Calculated properties

According to SevenNet-l3i5 (machine-learned potential), Al9Y3N2 [P-3m1] has a K0 of 47 GPa.
According to DFT (PBEsol), Ni2RuSi4 [R-3m, No. 166] has a K0 of 180 GPa.
According to HSE06 hybrid DFT, OSeZn2 [P-4m2, No. 115] has a K0 of 92 GPa.
At the MACE-MPA-0 (machine-learned potential) level, Cu12FeIn3 [P4/mmm, No. 123] shows a K0 of 115 GPa.
At the EAM (force field) level, Co3Cu4Ta3 [P3m1, No. 156] shows a K0 of 144 GPa.
At the DFT (PBEsol) level, Lu2ZnNi2 [Immm] shows a K0 of 108 GPa.
According to r2SCAN meta-GGA, Mo3Al [Fm-3m] has a K0 of 228 GPa.
At the DFT (PBEsol) level, I5In4Na [R-3m, No. 166] shows a K0 of 18 GPa.
According to CHGNet 0.3.0 (machine-learned potential), InPd2Y2 [P4/mbm, No. 127] (on the lattice of Np2Pd2In) (remark: doubtful: it relaxed to a cell whose proportions differ from the given one's by over 8%) has a K0 of 75 GPa.
At the MACE-MPA-0+D3(BJ) (machine-learned potential) level, As2MgO8Sn [C2/m, No. 12] shows a K0 of 73 GPa.
At the r2SCAN meta-GGA level, Cr4Ga [I4/m, No. 87] shows a K0 of 240 GPa.
At the MACE-MPA-0 (machine-learned potential) level, Ca8Bi3SbO2 [Amm2] shows a K0 of 44 GPa.
At the HSE06 hybrid DFT level, Ag7Cd [Fm-3m, No. 225] shows a K0 of 85 GPa.
At the DFT (PBEsol) level, Na3Ag3As2 [R-3m] shows a K0 of 35 GPa.
At the MACE-MPA-0 (machine-learned potential) level, AsC4HfZr7 [R3m, No. 160] shows a K0 of 109 GPa.
At the r2SCAN meta-GGA level, Co3Mn3Ni2 [Immm, No. 71] (remark: doubtful) shows a K0 of 165 GPa.